DFT results

crystal & case & functional & remark & result \\
\hline
baddeleyite-type HfO$_2$ & selenium substitutional on oxygen, on O bonded to 3 Hf at 2.08 Å on average, magnetization 0 μB per cell at charge 0 and 1 μB per cell at charge -1 & HSE & - & mass-weighted displacement ΔQ between charge states 0 and -1 2.34 amu^½ Å; largest atomic displacement between the 0 and -1 charge states 0.18 angstrom \\
CoCp2 adsorbed on Al/Co-terminated CoAl(110) & - & rev-vdW-DF2 & this method missed its lab check on binding energies; the program warned about an electronic state & G$_{ads}$ (harmonic), 10 Pa, 200 °C 0.04 eV; G$_{ads}$ (harmonic), 10 Pa, 300 °C 0.34 eV; G$_{ads}$ (harmonic), 10 Pa, 400 °C 0.63 eV \\